| Formula | Symmetry | Theory | Formation energy [eV per atom] | lab value |
|---|---|---|---|---|
| Cu2Ni3 | C2/m, no. 12 | DFT (r2SCAN) | 0.0 | - |
| NbK2Se2 | R3m, no. 160 | r2SCAN+rVV10 | -0.9 | - |
| YCo | Pnma | DFT (r2SCAN) | -0.1 | - |
| InZn4Cd11PTe15 | Cm, no. 8 | HSEsol | -0.5 | - |
| VSnO4 | Cmmm, no. 65 | hybrid DFT (HSE06) | -2.1 | - |
| PrYSiO4Te | Pbcm | DFT (r2SCAN) | -3.1 | - |
| PdY2BaO5 | P4/mbm, no. 127 | r2SCAN+rVV10 | -3.0 | - |
| K3Mn2H2Cl5 | Immm | r2SCAN+rVV10 | -1.5 | - |
| Pa2ThKO3N3 | C2/m, no. 12 | r2SCAN+rVV10 | -2.7 | - |
| Sn2Ga4Cu3Ni8Ge2 | R-3m, no. 166 | DFT (r2SCAN) | -0.2 | - |
| Ga16Os6Lu6Si | Fm-3m, no. 225 | DFT (r2SCAN) | -0.5 | - |
| TiZn2O4 | Imma, no. 74 | hybrid DFT (HSE06) | -2.2 | TiZn2O4 (spinel, Fd-3m): formation enthalpy = -1652.1 kJ/mol, or -2.4461 eV/atom (298.15 K) |
| CoTh3 | Pnma, no. 62 | DFT (r2SCAN) | -0.1 | - |
| CsTa13GaBi4 | Pmmm | DFT (r2SCAN) | -0.1 | - |
| Ga5CoTi | P4/mmm, no. 123 | BEEF-vdW | -0.3 | - |
| AlGaCu2O4 | P-3m1, no. 164 | DFT (r2SCAN) | -1.9 | - |
| IrIn15La15TlO48 | P1, no. 1 | r2SCANh | -2.7 | - |
| ZrTe | R-3m, no. 166 | DFT (r2SCAN) | -0.9 | - |
| In2Sc2C | P-3m1, no. 164 | r2SCAN+rVV10 | -0.6 | - |
| HgPt8BaSi8 | P4/m, no. 83 | DFT (r2SCAN) | -0.7 | - |
| Cu3La | Immm, no. 71 | r2SCAN+rVV10 | -0.1 | - |
| Sc2BaSe4 | Pnma, no. 62 | r2SCAN+rVV10 | -2.1 | - |
| Ti4Hf15C16As4 | R-3m, no. 166 | r2SCAN+rVV10 | -1.1 | - |
| Mg3Fe8Cr(SO4)8F8 | P-1 | r2SCAN+U | -2.0 | - |